Simulation summary

When P substituting for Ge at the Lomer dislocation in germanium (Fd-3m) (Burgers vector 1/2⟨110⟩, line along ⟨110⟩, glide plane (001), core structure: 5/7 ring, one defect per 16.1 Å of line) is calculated with DFT (r2SCAN) (remark: the crystal between the cell's cores is strongly sheared), the nearest-neighbor distance of P in bulk, q = +1 is 2.43 Å and the q_Löwdin(P), bulk, defect charge +1 is 0.07 e.